crystal, space group, case, theory, remark, result
α-GeSe, -, S at the Se position, DD-RSH-CAM, -, stable dopant charge state q (the only one) 0.00 e
hexagonal NbSi₂, P6₂22, "site-exchange disorder, long-range order parameter 0.76, where 1 is ordered and 0 random, atoms at rest, averaged over directions", LDA + Kubo-Greenwood on PBEsol geometries, not checked against measurements, ρ_res 202 μΩ cm
O + Cd system (two neutral atoms in free space), -, "lowest electronic state found, relative to the separate atoms", scalar-relativistic MP2, not checked against measurements, energy relative to the separated atoms at R = 0.5 Å 780.3 eV; energy relative to the separated atoms at R = 0.6 Å 427.9 eV; energy relative to the separated atoms at R = 0.7 Å 245.0 eV; energy relative to the separated atoms at R = 0.8 Å 145.9 eV; energy relative to the separated atoms at R = 0.9 Å 89.00 eV; energy relative to the separated atoms at R = 1 Å 54.62 eV
an interstitial O2 molecule in amorphous In-Ga oxide (In:Ga = 3:1), -, "at a site beside a void where it rests at charge 0 as a triplet O2 molecule, with O bonded to no metal, and O bonded to no metal", r²SCAN, "a learned potential made the glass; not checked against measurements, and a related check on crystals missed; one site in one model", U_eff 0.12 eV
Kr + Ta system (two neutral atoms in free space), -, lowest electronic state found, scalar-relativistic r2SCAN, -, energy of the highest occupied orbital at an internuclear distance of 0.35 Å -2.72 eV; energy of the highest occupied orbital at an internuclear distance of 0.4 Å -3.32 eV; energy of the highest occupied orbital at an internuclear distance of 0.45 Å -4.07 eV; energy of the highest occupied orbital at an internuclear distance of 0.5 Å -3.72 eV; energy of the highest occupied orbital at an internuclear distance of 0.6 Å -3.46 eV; energy of the highest occupied orbital at an internuclear distance of 0.7 Å -3.48 eV
a-InGaZnO (In:Ga:Zn = 3:1:2), -, "O atom (bonded to 3 In and 1 Zn at 1.93 to 2.25 Å), defect-free, quenched sample 3", HSE06 on r2SCAN geometries, such values missed their lab check; a learned potential made the glass, C_Q (e²qQ/h) of ¹⁷O 3.05 MHz
a-HfO₂ (6.7 OH/nm²), -, "reaction HfCl4 → HfCl3* + Cl* at a full inhibitor layer of trimethoxy(propyl)silane (bound by Si(nPr)(OMe)3 + H* → SiC5H13O2* + CH4O; 2.5 per nm²), less one molecule per cell,, 1.19 nm² cell, gas at 10 Pa", transition-state theory on rev-vdW-DF2//r2SCAN+rVV10, "not checked against measurements; from a constrained structure, not a true saddle; one patch of a glass that a learned potential made; with estimated vibrations", log10(k/s⁻¹) from the adsorbed state at 250 °C 4.3
clean (110) surface of molybdenum in comparison with amorphous SiO₂ bearing 4.1 OH per square nanometer, -, "initial uptake of HfCl4 after the inhibitor pyridine (100 Pa; a full layer wherever it stays), precursor at 10 Pa", transition-state theory on r2SCAN+rVV10 (no better than guessing on published processes), "this method missed its lab check on sticking probabilities; first steps on ideal surfaces, not a film's selectivity; one patch of a glass that a learned potential made; the limits are for a further step that takes 1 s or no time; the slab has a lower form; this approach missed its lab check on selectivity", "log10 uptake-rate ratio, Mo(110) over SiO₂, at 150 °C (lower bound) -9.8; log10 uptake-rate ratio, Mo(110) over SiO₂, at 250 °C (lower bound) -11.2; log10 uptake-rate ratio, Mo(110) over SiO₂, at 350 °C (lower bound) -11.9; upper estimate of log10 of the uptake rate on Mo(110) relative to SiO₂ at 150 °C -7.9; upper estimate of log10 of the uptake rate on Mo(110) relative to SiO₂ at 250 °C -7.2; upper estimate of log10 of the uptake rate on Mo(110) relative to SiO₂ at 350 °C -6.6"
Mo(110) with adsorbed SiH₃CH₃, -, -, optB88-vdW//rev-vdW-DF2, "the same calculation in rev-vdW-DF2 missed its lab check on binding energies; some starts fell apart, so it may be short-lived", "adsorption Gibbs free energy ΔG_ads(T, p) at T = 200 °C and p = 10 Pa, harmonic approximation -0.70 eV; adsorption Gibbs free energy ΔG_ads(T, p) at T = 300 °C and p = 10 Pa, harmonic approximation -0.45 eV; adsorption Gibbs free energy ΔG_ads(T, p) at T = 400 °C and p = 10 Pa, harmonic approximation -0.20 eV"
gas-phase dissociation HfMeF → HfF + CH3, -, -, r2SCAN-D4//ωB97X-D3(BJ), not checked against measurements; the spin-orbit correction may lower a closed shell slightly too much, dissociation energy at 0 K 2.94 eV
amorphous Si₃N₄ surface with 4.3 NH₂ nm⁻² and 4.3 NH nm⁻², -, "HfCl4 adsorbed on a full inhibitor layer of butanal (bound by butanal → C4H8O*; 0.9 per nm²), 1.16 nm² cell", optB88-vdW//r2SCAN+rVV10, not checked against measurements; one patch of a glass that a learned potential made; the slab has a lower form, "molecular E_ads, negative for exothermic adsorption -1.86 eV"
"bare Pd(110) following chlorine adsorption, 4.7 × 10¹⁴ cm⁻² Cl added", -, 0.86 nm² cell, rev-vdW-DF2//r2SCAN+rVV10, its electronic state is in doubt; r2SCAN+rVV10 missed its lab check on level shifts; r2SCAN+rVV10's magnetism here may be an artefact, work function (WF) 5.99 eV; ΔΦ relative to the unmodified surface 0.96 eV
amorphous In-Ga-Zn oxide (In:Ga:Zn = 2:1:2), -, "O atom (bonded to 3 In; 3.37 Å from the defect) at an O vacancy (charge 0; the missing O was bonded to 3 In and 1 Ga; nearest metals Ga at 1.8 Å, In at 2.0 Å, In at 2.4 Å, In at 2.5 Å and Ga at 3.5 Å)", r²SCAN, such values missed their lab check; a learned potential made the glass, C_Q (e²qQ/h) of ¹⁷O 5.76 MHz; η (EFG) 0.16
crystalline InGaZnO₄ (R3m) containing 7.7×10²⁰ cm⁻³ of substitutional Ti on 6.25% of the Ga positions, -, "crystal with Ga and Zn in separate layers, periodic array of neutral dopants, at the undoped r2SCAN lattice, no spin-orbit coupling", TASK on r2SCAN geometries, "the same calculation in HSE06 missed its lab check; the band is ill-defined, so it's taken as rigid; dopant states pin the Fermi level, so the carrier count is an estimate", EF relative to the VB edge 3.579 eV; upward shift of the absorption onset energy 0.912 eV
an O vacancy near the interface of amorphous HfO2 on amorphous InGaZnO4, -, "4.0 Å into the amorphous InGaZnO4 from interface 1, at a site bonded to 3 Ga", HSE, one site in one model; shallow levels aren't counted; includes a wider rearrangement of the stack; a lower structure may be missing, charge state stable throughout the band gap of amorphous InGaZnO₄ 2 e
coherent rutile TiO₂/SnO₂ multilayer with periodic (100) stacking, -, "3 and 3 cation planes in turn, stress-free, space group P2, the ideal rutile cell's axes, single domain at 0 K and fixed strain", DFT-LDA, "the same calculation in r2SCAN+rVV10 missed its lab check; the cell is polar, so this may be a frozen ferroelectric's response; undoped rutile TiO2 comes out much too soft", average static permittivity ⟨εs⟩ 36.2; static permittivity ε⊥ perpendicular to the layers 21.3; a-axis static dielectric constant 21.3; static dielectric tensor component εbb 38.1; static dielectric constant along c 49.2